Computed values

Formula	Symmetry	Case	Functional	Remark	Result
beta-Si<sub>3</sub>N<sub>4</sub>	P6<sub>3</sub>/m	interstitial H paired with a Ti-for-Si substitution, charge 0, Cs symmetry, local vibrational mode: the 3rd highest of 3, mostly of atoms other than the defect's H, in a phonon gap	r²SCAN	its lab check passed, but had no case like this	harm. freq. 789 1/cm; harmonic wavenumber after ¹⁴N → ¹⁵N isotope substitution at an N site 1.03 Å from the defect H atom 776 1/cm
Si	-	interstitial C paired with substitutional Sb, charge +1, Cs symmetry, local vibrational mode: the 3rd highest of 3, mostly of atoms other than the defect's C	r²SCAN	less sure, as it changed much in a smaller cell	harm. freq. 528 1/cm
4H-SiC	-	interstitial N paired with a C interstitial, 4H polytype, charge -1, C1 symmetry, local vibrational mode: the 2nd highest of 7, shared by the defect's N and C	RPBE at r2SCAN's lattice	-	harm. freq. 1232 1/cm
alpha-quartz SiO2	P3221	F on O's site next to P on Si's site, charge 0, C1 symmetry, local vibrational mode: the 3rd highest of 3, mostly of atoms other than the defect's P and F, in a phonon gap	r²SCAN	its lab check passed, but had no case like this	harm. freq. 917 1/cm
gaseous WI2	-	name: tungsten diiodide	ωB97X-D3(BJ)	-	harmonic frequency ω_1 (of 3 modes, lowest first) 31 1/cm; harmonic frequency ω_2 (of 3 modes, lowest first) 196 1/cm; harmonic frequency ω_3 (of 3 modes, lowest first) 248 1/cm
hydroxylated m-HfO<sub>2</sub>(-111) (2.3 terminal OH and 2.3 μ-OH per nm²)	-	band of the bend of OH bonded to two Hf (the highest in wavenumber of 3 such; one mode per cell) at the reacting site before the step O-HfCl3* + H2O → O-HfCl2(OH)* + HCl (earlier: HfCl4 binds at O-H and loses Cl as HCl), 1.3 nm² per periodic cell	rev-vdW-DF2	such values missed their lab check in r2SCAN+rVV10	harm. freq. 763 1/cm
gaseous SnCl3	-	name: tin trichloride	ωB97X-D3(BJ)	-	harmonic frequency ω_1 (of 6 modes, lowest first) 100 1/cm; harmonic frequency ω_2 (of 6 modes, lowest first) 101 1/cm; harmonic frequency ω_3 (of 6 modes, lowest first) 125 1/cm; harmonic frequency ω_4 (of 6 modes, lowest first) 366 1/cm; harmonic frequency ω_5 (of 6 modes, lowest first) 386 1/cm; harmonic frequency ω_6 (of 6 modes, lowest first) 386 1/cm
otherwise H-covered Ge(001)-2×1, with its top layer of Si	-	band of the bend of H bonded to two Si (mixed with the bend of SiH bonded to two Ge; the higher in wavenumber of 2 such; one mode per cell) at the reacting site after the step Cl* + H* → HCl(g) (with both atoms from the first of two neighbouring top atoms that aren't dimerised (SiH-Cl and SiH-H); each site atom also has an outer H), 2.6 nm² cell	r2SCAN+rVV10	the product may have lower forms	harm. freq. 770 1/cm; harmonic band position after H → D exchange 567 1/cm
clean AlAs(110)	-	band of the Al-As stretch of AsH bonded to Al and C (mixed with the motion of the slab's own bonds; one mode per cell) at the reacting site after the step AsH2C(CH3)3(g) → AsHC(CH3)3* + H* (at two bonded surface atoms (bare Al and bare As)), 1.4 nm² per periodic cell	GGA-PBEsol	the product may have lower forms	harm. freq. 351 1/cm
OH-terminated α-Al<sub>2</sub>O<sub>3</sub>(0001) with 15.3 bridging OH nm⁻²	-	band of the Al-O stretch of OH bonded to two Al (the lower in wavenumber of 2 such; 2 modes per cell) at the reacting site after the step O-H* + MoOCl4 → O-MoOCl3* + HCl, 1.4 nm² per periodic cell	GGA-PBEsol	such values missed their lab check in r2SCAN+rVV10; the product may have lower forms; less sure, as it couples to atoms that were held	intensity-weighted band center in the harmonic approximation 660 1/cm
zinc-blende Si<sub>0.5</sub>Ge<sub>0.5</sub>	-	interstitial O, an ordered alloy, charge 0, Cs symmetry, local vibrational mode: the highest of 2, mainly a stretch of Si-O	PBEsol at r2SCAN's lattice	-	harmonic wavenumber for a supercell of 64 lattice sites with single-k-point sampling 973 1/cm
2H-MoS<sub>2</sub>	-	interstitial H paired with a P-for-S substitution, 2H polytype, at the measured lattice, charge 0, C3v symmetry, local vibrational mode: the 2nd highest of 2, a bend or wag of H across its bond to P, 2-fold degenerate	GGA-PBEsol	-	harm. freq. 562 1/cm